First-principles data

transition-state theory on HSE06-D3(BJ)//r2SCAN+rVV10 predicts that the reaction PCl3(g) → PCl2* + Cl* (dissociative adsorption) at the two atoms of one dimer (bare Ge and bare Ge) on otherwise H-covered Ge(001)-2×1 (2.56 nm² cell) (remark: r2SCAN+rVV10 missed its lab check on barriers; a higher saddle may lie on the way) has a log₁₀ of the rate of crossing the barrier from the gas, per free site, in s⁻¹, at p = 1 Torr and T = 300 °C of 2.9, a log₁₀ of the rate of crossing the barrier from the gas, per free site, in s⁻¹, at p = 1 Torr and T = 400 °C of 2.7, a log₁₀ of the rate of crossing the barrier from the gas, per free site, in s⁻¹, at p = 1 Torr and T = 500 °C of 2.5, a log10(k/s⁻¹) from the adsorbed state at 300 °C of 6.1, a log10(k/s⁻¹) from the adsorbed state at 400 °C of 7.1 and a log10(k/s⁻¹) from the adsorbed state at 500 °C of 7.8.